We ran r2SCAN+rVV10 on the etch step (*N)2(*NH)Si(NH2) + HF(g) + HF(g) → (*N)2(*NH)SiF + HF(g) + NH3(g) (HF replacing NH2, with a second HF as the proton's relay) on β-Si3N4(0001) with 6.0 NH2 and 6.0 NH per nm² (1.50 nm² cell) (remark: not checked against measurements; a proton is already shared or passed in the adsorbed state) and found that its E_ads of both molecules together before reaction (negative if bound) is -1.68 eV.
We ran HSE06-D3(BJ)//r2SCAN+rVV10 on the etch step (*O)SiCl3 + HCl(g) + H2O(g) → *OH + H2O(g) + SiCl4(g) (HCl breaking the last Si-O back bond, with H2O as the proton's relay; once the site has reacted with 2 HCl) on chlorine-covered α-cristobalite SiO2(101) at 4.9 Cl atoms/nm² (1.63 nm² slab model) (remark: not checked against measurements) and found that its energy of co-adsorption of both molecules prior to reaction (exothermic negative) is -0.62 eV, its relative energy of the separated products (separated reactants = 0) is 0.44 eV, its E(adsorbed products) − E(separated reactants) is -0.71 eV and its E_des (both gaseous products together) is 1.15 eV.